DFT results

## 2H-WTe₂, two-dimensional structure, 4-layer slab
rev-vdW-DF2 results
IP: 4.84 eV

## KCrS₂ in R3̄m, Sr_K, substitution level 1/7
r²SCAN results
calculated largest gap near EF: 1.581 eV
calculated highest occupied to lowest unoccupied eigenvalue gap: 0.000 eV

## merenskyite (PdTe₂), (101̄0) slab, thickness t = 7.1 Å
LDA results
work function Φ: 5.03 eV

## ordered In₀.₅Ga₀.₅S₀.₅Se₀.₅ in P3m1, two-dimensional structure, 4-layer slab
HSE06@PBE results
calculated lowest direct bandgap: 1.494 eV

## CoNiCu₂ in Pmmm, (110) slab, thickness t = 4.1 Å
PBEsol results
magnetic moment: 0.59 Bohr magnetons per atom

## BiSbSeTe₂ in C2/m, two-dimensional structure, 2-layer slab
PBE+D3 results
conduction band minimum below the vacuum level: 4.48 eV

## Co₃NiSi₈ in Pmmm, Cu_Co (site 1 of 2), substitution level 1/6
PBEsol results
substitution energy: 1.57 eV

## HgCd₂S₂Se in P3m1, (112̄0) slab, thickness t = 6.3 Å
HSEsol results
calculated lowest direct bandgap: 2.226 eV

## MnO2, (100) film, about 9 Å thick, with S for the outermost O
r²SCAN results
density of states N(E) averaged over approximately EF ± 0.2 eV: 0.132 states/eV per atom
DOS spin polarization near EF: 95.75 %
maximum local spin moment: 2.554 μB

## Ruddlesden-Popper Ba₂SnO₄, (001) slab, thickness t = 13.3 Å
vdW-DF-cx results
calculated band gap: 2.41 eV

## SrZrO2 in R3m, (11-20) surface, 7.3 Å film
r2SCAN+rVV10 results
remark: doubtful: it includes the strain energy of another functional's geometry
γ_surf: 0.65 J/m2

## Fe4Ni in Fmmm
PBE results
density of states N(E) averaged over approximately EF ± 0.2 eV: 0.961 states/eV per atom
maximum local spin moment: 2.592 μB

## Sb4P3Cl3 in Pm
vdW-DF-cx results
remark: doubtful: it includes the strain energy of another functional's geometry
heat of formation: -0.21 eV/atom

## WCr₂Si₆ in C222
PBEsol results
heat of formation: -0.41 eV/atom

## cubic BAs in F4̄3m, (110) slab, thickness t = 11.8 Å
LDA results
IP: 5.36 eV

## VWCo₂Si₂ in Pmc2₁, (010) slab, thickness t = 13.6 Å
PBEsol results
γ_surf: 3.23 J/m2

## ordered Mg₀.₅Zn₀.₅SnO₃ in R3, Sn_Zn⁰, 40-atom host supercell, chemical potentials taken from the elemental phases
PBE results
remark: doubtful: it includes the strain energy of another functional's geometry
E_f: 2.59 eV

## In2TeSe in R3m, sheet, 2 layers
LDA results
effective mass of electrons: 0.13 mₑ

## LaCuOSe in P4/nmm, (100) slab, thickness t = 4.1 Å
PBE+D3 results
IP: 4.06 eV

## α-SnO in P4/nmm, In substituting for Sn, 1 in 16
rev-vdW-DF2 results
substitution energy: 0.47 eV

## TaNbWC3 in Imm2
PET-MAD-S 1.6 (machine-learned potential) results
heat of formation: -0.41 eV/atom

## cubic perovskite BaTiO₃, V_Ba⁰, calculated in a cell of 35 atoms
PBE+U results
maximum local spin moment: 0.114 μB

## ScLuAl₂O₆ in P3̄m1, Cl_O (site 1 of 3), substitution level 1/18
r²SCAN results
lattice parameter a: 3.314 Å
unit cell dimension c: 11.87 Å
avg. dopant–NN distance: 2.188 Å
relative change in volume per atom: 4.406 %

## SeS3 in Im-3m
PW91 results
remark: doubtful: it includes the strain energy of another functional's geometry
ΔH_mix from the Pm3̄m end members S and Se: 9.765 meV per atom